Calculated properties

| formula | space group | case | method | remark | result | observed |
|---|---|---|---|---|---|---|
| La9Pd5Pt | P1 | - | SevenNet-l3i5 (machine-learned potential) | - | formation energy from the elements -0.73 eV atom⁻¹ | - |
| bcc molybdenum | - | (111) facet, 6.3 Å thick layer | revPBE | doubtful: it includes the strain energy of another functional's geometry | specific surface energy 2.97 J/m^2 | Mo (bcc, Im-3m): mean surface energy 2.2 J/m² |
| WC-type tungsten mononitride | - | substitutional Mo impurity at the W site (MoW), 5.56% Mo substitution | PBEsol | - | a-axis length 2.847 Å; c 2.870 Å; mean distance between the dopant and its 6 nearest neighbours 2.209 Å; relative change in mean atomic volume -0.025 % | - |
| SnPb3C2Ge2 | P3m1 | (11-20) surface, 4.1 Å film | PBE | - | electron affinity χ 4.04 eV | - |
| α-quartz germanium(IV) oxide | - | substitutional Ga impurity at the Ge site (GaGe), 16.7% Ga substitution | r²SCAN | - | a-axis length 5.014 Å; c 5.590 Å; mean distance between the dopant and its 4 nearest neighbours 1.837 Å; relative change in mean atomic volume -0.088 % | - |
| TaW2 | - | (001) film, about 14 Å thick ({110} on the underlying cubic axes), with Mo for the outermost W | PBEsol | - | density of states within about 0.2 eV of the Fermi energy 0.625 states/eV per atom | - |
| TaWMo2 | Cmm2 | (010) facet, 11.4 Å thick layer | PW91 | - | density of states within about 0.2 eV of the Fermi energy 0.737 states/eV per atom | - |
| Ta3CN2 | P-6m2 | substitutional Nb impurity at the Ta site (NbTa) (next to 6 N), sublattice concentration 1/12 | PBE | - | density of states within about 0.4 eV of the Fermi energy 0.402 states/eV per atom | - |
| Ta2MoC3 | C2/m | - | PBEsol | - | density of states within about 0.4 eV of the Fermi energy 0.398 states/eV per atom | - |
| AlBAs2 | R3m | (11-20) surface, 9.3 Å film | PBE | - | specific surface energy 0.52 J/m^2 | - |
| BeNi | Pm-3m | - | LDA | doubtful: it includes the strain energy of another functional's geometry | formation energy from the elements -0.49 eV atom⁻¹ | - |
| ordered Cd0.75Zn0.25Se0.5Te0.5 | Cmm2 | - | PBE | - | cell volume per atom 31.0 Å^3/atom | - |